Simulation summary

1. Ir (Fm-3m), F-O pair (F off-centre on a vacant Ir site and O off-centre on a vacant Ir site), 108-site supercell: RPBE on rescaled r2SCAN geometries (remark: the same calculation in r2SCAN missed its lab check on indium's pairs in Cu and Ag; may include binding to the vacancies beside the guests; the two sharing one site, which wasn't tried, may be lower; the interaction reaches far, so further shells and periodic images may matter) binding energy E_b in the most energetically favorable arrangement identified (positive values indicate attraction) 1.380 eV
2. aminated monoclinic HfO₂(001) with surface densities of 3.8 bridging NH₂/nm² and 3.8 bridging OH/nm², band of the antisymmetric N-H stretch of weakly hydrogen-bonded NH2 bonded to two Hf (2 modes per cell) at the reacting site after the step N-H* + HfCl4 → N-HfCl3* + HCl, computational cell 1.1 nm² in area: DFT-PBEsol (remark: not checked against measurements; the product may have lower forms) infrared intensity per cell for polarization perpendicular to the surface 1.7 km/mol
3. the reaction O2* → 2 O* on Ru(10-15) precovered with 0.6 cymene per nm², 1.69 nm² cell, cymene: p-cymene: harmonic transition-state theory on optB88-vdW//rev-vdW-DF2 (remark: the same calculation in rev-vdW-DF2 missed its lab check on clean surfaces' barriers; the search may have missed a lower arrangement of the layer; any barrier to entering the layer is left out) log10 γ (reaction probability per gas-phase collision with the surface, no blocking by the layer, 300 °C) 0.0
4. Cl substituting for Co at the Σ9 (221)[1-10] symmetric tilt grain boundary in fluorite CoSi₂, solute on the Co site 1.4 Å away from the interface plane, boundary area of 1.27 nm² per solute atom: DFT-r2SCAN (remark: not checked against measurements) segregation energy relative to a substitutional site in bulk CoSi₂ (negative = favorable segregation) 0.48 eV
5. α-cristobalite SiO₂(101) slab bearing 4.9 single silanols (≡Si-OH) per square nanometer of surface, band of the antisymmetric C-H stretch of CH3 bonded to Si (6 modes per cell) at the reacting site before the step O-SiMe3* + Al2Me6 → O-Al2Me5* + SiMe4 (earlier: SiMe3(NMe2) binds at O-H and loses NMe2 as HNMe2), computational cell 1.6 nm² in area: r2SCAN+rVV10 (remark: not checked against measurements) infrared intensity per cell for polarization perpendicular to the surface 17 km/mol
6. TiF4 adsorbed on Si-terminated C54-TiSi2(111) precovered with 13.2 F per nm², 1.36 nm² cell: rev-vdW-DF2 (remark: the surface itself rearranges; the layer rearranges into a lower form than its reference; an adsorbed state may be short-lived; the layer has a lower arrangement that the search missed; the search may have missed a lower arrangement of the layer; may include a further rebuilding of the surface; the layer is metastable) net Bader charge of the adsorbate 0.00 e, work-function difference between the surface with and without the adsorbate -0.06 eV, highest harmonic vibrational frequency of the adsorbate 778 cm-1
7. amorphous phase of In-Ga-Zn-O with 1:3:6 cation stoichiometry, O atom (bonded to 1 In, 1 Ga and 2 Zn; 2.90 Å from the defect) at an O vacancy holding one H (charge +1; as H on metal; the missing O was bonded to 1 Ga and 3 Zn; nearest metals Ga at 1.7 Å, Zn at 2.0 Å, Zn at 2.1 Å, Zn at 2.6 Å and Zn at 3.4 Å): DFT-r2SCAN (remark: such values missed their lab check; a learned potential made the glass) NQCC C_Q for ¹⁷O -3.03 MHz, electric field gradient asymmetry parameter 0.37
8. adsorbate-free Rh(111), band of the C-C stretch of CH3 bonded to C (2 modes per cell) at the reacting site after the step ZnEt2 → ZnEt* + Et*, computational cell 1.0 nm² in area: r2SCAN+rVV10 (remark: the product may have lower forms) average interatomic distance in the bonds that stretch 1.518 angstrom, longitudinal interatomic force constant (Cartesian IFC) of the bond 18.7 eV/Å²